Computed values

| crystal | space group | functional | result |
|---|---|---|---|
| InZnNd | P6₃/mmc, #194 | DFT-r2SCAN | principal component of the electric field gradient at the zinc site 6.40 ×10²¹ V/m²; EFG asymmetry parameter η at the Zn site 0.00; Zn quadrupolar coupling magnitude 18.9 MHz; highest NQR transition frequency for Zn 5.66 MHz; principal component of the electric field gradient at the indium site 6.56 ×10²¹ V/m²; EFG asymmetry parameter η at the In site 0.00 |
| Ru₄Ti₃Ba₂O₁₈ | P2₁/c, #14 | DFT-r2SCAN | principal component of the electric field gradient at the barium site 3.85 ×10²¹ V/m²; EFG asymmetry parameter η at the Ba site 0.98; Ba quadrupolar coupling magnitude 22.0 MHz; highest NQR transition frequency for Ba 12.6 MHz |
| ZnCu₅Pd₂ | Pbam, #55 | DFT-r2SCAN | principal component of the electric field gradient at the palladium site -1.84 ×10²¹ V/m²; EFG asymmetry parameter η at the Pd site 0.10; Pd quadrupolar coupling magnitude 29.3 MHz; highest NQR transition frequency for Pd 8.79 MHz; principal component of the electric field gradient at the zinc site 3.68 ×10²¹ V/m²; EFG asymmetry parameter η at the Zn site 0.02 |
| Ga₂RhNi | P4/mmm, #123 | DFT-r2SCAN | principal component of the electric field gradient at the gallium site -3.04 ×10²¹ V/m²; EFG asymmetry parameter η at the Ga site 0.95; Ga quadrupolar coupling magnitude 12.6 MHz; highest NQR transition frequency for Ga 7.17 MHz |
| CeLa₃Cs₃S₈ | R3̄m, #166 | r2SCAN+rVV10 | principal component of the electric field gradient at the cesium site -12.7 ×10²¹ V/m²; EFG asymmetry parameter η at the Cs site 0.32; Cs quadrupolar coupling magnitude 1.05 MHz; highest NQR transition frequency for Cs 0.224 MHz; principal component of the electric field gradient at the lanthanum site 8.41 ×10²¹ V/m²; EFG asymmetry parameter η at the La site 0.15 |
| EuB2S4 | P21/c | DFT-r2SCAN | principal component of the electric field gradient at the europium site -6.63 ×10²¹ V/m²; EFG asymmetry parameter η at the Eu site 0.34; Eu quadrupolar coupling magnitude 145 MHz; highest NQR transition frequency for Eu 42.5 MHz |
| Cr4Ni15Zn | P4/mmm | DFT-r2SCAN | principal component of the electric field gradient at the zinc site 0.30 ×10²¹ V/m²; EFG asymmetry parameter η at the Zn site 0.00; Zn quadrupolar coupling magnitude 0.877 MHz; highest NQR transition frequency for Zn 0.263 MHz |
| calcium diantimonide | Cmcm, #63 | r2SCAN+rVV10 | principal component of the electric field gradient at the calcium site 0.64 ×10²¹ V/m²; EFG asymmetry parameter η at the Ca site 0.90; Ca quadrupolar coupling magnitude 0.635 MHz; highest NQR transition frequency for Ca 0.124 MHz |
| NbMnTe₅ | P2₁/m, #11 | r2SCAN+rVV10 | principal component of the electric field gradient at the manganese site -1.34 ×10²¹ V/m²; EFG asymmetry parameter η at the Mn site 0.46; Mn quadrupolar coupling magnitude 10.7 MHz; highest NQR transition frequency for Mn 3.10 MHz; principal component of the electric field gradient at the niobium site -3.02 ×10²¹ V/m²; EFG asymmetry parameter η at the Nb site 0.82 |
| SrNpZrO6 | P-31c | r2SCAN+U | principal component of the electric field gradient at the strontium site -0.21 ×10²¹ V/m²; EFG asymmetry parameter η at the Sr site 0.00; Sr quadrupolar coupling magnitude 1.56 MHz; highest NQR transition frequency for Sr 0.259 MHz; principal component of the electric field gradient at the zirconium site 6.12 ×10²¹ V/m²; EFG asymmetry parameter η at the Zr site 0.00 |
| MgCu2-type Al₂Gd | - | DFT-r2SCAN | principal component of the electric field gradient at the gadolinium site 0.00 ×10²¹ V/m²; principal component of the electric field gradient at the aluminum site 1.04 ×10²¹ V/m²; EFG asymmetry parameter η at the Al site 0.00; Al quadrupolar coupling magnitude 3.68 MHz; highest NQR transition frequency for Al 1.10 MHz |
| ScCmO3 | Pnma | DFT-r2SCAN | principal component of the electric field gradient at the scandium site -0.95 ×10²¹ V/m²; EFG asymmetry parameter η at the Sc site 0.79; Sc quadrupolar coupling magnitude 5.07 MHz; highest NQR transition frequency for Sc 1.01 MHz |
| Bi₃SiS₆ | Cmc2₁, #36 | r2SCAN+rVV10 | principal component of the electric field gradient at the silicon site -1.54 ×10²¹ V/m²; EFG asymmetry parameter η at the Si site 0.10 |
| Ga₃Zn₃Hf₂ | Pmmm, #47 | DFT-r2SCAN | principal component of the electric field gradient at the hafnium site 1.29 ×10²¹ V/m²; EFG asymmetry parameter η at the Hf site 0.86; Hf quadrupolar coupling magnitude 105 MHz; highest NQR transition frequency for Hf 20.8 MHz |
| Na₂DyMoO₈P | Ibca, #73 | DFT-r2SCAN | principal component of the electric field gradient at the sodium site -1.58 ×10²¹ V/m²; EFG asymmetry parameter η at the Na site 0.50; Na quadrupolar coupling magnitude 3.97 MHz; highest NQR transition frequency for Na 2.07 MHz; principal component of the electric field gradient at the molybdenum site -4.96 ×10²¹ V/m²; EFG asymmetry parameter η at the Mo site 0.66 |
| Pb2Mn2CrO9 | P-1 | r2SCAN+U | principal component of the electric field gradient at the chromium site -1.60 ×10²¹ V/m²; EFG asymmetry parameter η at the Cr site 0.75; Cr quadrupolar coupling magnitude 5.79 MHz; highest NQR transition frequency for Cr 3.16 MHz |